With r2SCAN with the gap of HSE06, with independent particles, we obtain for monoclinic Pd3Ca7O12 (C2, No. 5) (gap: HSE06, wavelength: 190, period: 100, width: 30, height: 150) a thin-film refractive index (n) at λ = 190 nm of 2.23 and a film extinction coefficient at 190 nm of 1.21.